Simulation summary

| crystal | symmetry | method | remark | result |
|---|---|---|---|---|
| Ta3MoAsP3 | Amm2 | PBEsol | - | lowest ω_opt(Γ) (< 0 if imaginary) 89.24 cm-1; λep 0.229; electronic mean free path at T = 300 K 8.891 nm |
| PtMgLaGe2 | #119 | PBEsol | - | lowest ω_opt(Γ) (< 0 if imaginary) 71.89 cm-1; phonon-induced electrical resistivity parallel to the basal plane at 300 K 17.85 μΩ cm; e-ph resistivity at 300 K (I ∥ c) 25.84 μΩ cm; λep 0.248; electronic mean free path at T = 300 K 12.61 nm |
| TiPd7 | I4/mmm | PET-OMAD-S (machine-learned potential) | - | lowest ω_opt(Γ) (< 0 if imaginary) 107.1 cm-1 |
| Ni2VSi2 | #139 | HSE12s | doubtful | lowest ω_opt(Γ) (< 0 if imaginary) 167.9 cm-1 |